{"compound": "Al2AsSb", "space_group": "P3m1", "system": "at 0.5 GPa", "method": "SCAN", "V/N [Å³/atom]": 25.8}